First-principles data

## Ag₂GaSbSe₄ (Cmme)
PET-MAD-S 1.6 (machine-learned potential) results
K0: 63 GPa

## TiMn2Fe5 (I4/mmm), at 2.5 GPa
r²SCAN results
remark: doubtful: it relaxed to a cell whose proportions differ from the given one's by over 8%
total magnetic moment per atom: 2.33 μB per atom

## K₂RuF₆ (P3̄m1)
CHGNet 0.3.0 (machine-learned potential) results
V/N: 15.6 Å³/atom

## Nb₃Ru₆AlAg₂ (Immm)
HSE results
computed energy band gap: 0.00 eV

## MgNiSn2O6 (R3), spins alternating (10-11) planes
r²SCAN50 results
computed energy band gap: 7.95 eV

## TiMo₂ (Fd3̄m), in the unit cell of ZrMo₂
AM05 results
computed energy band gap: 0.00 eV

## AlIn₅P₆ (P31m)
r²SCAN results
effective mass of electrons: 0.11 mₑ

## ruthenium tetroxide (C2/c), (100)-plane biaxial strain: -1%
rev-vdW-DF2 results
effective mass of electrons: 2.42 mₑ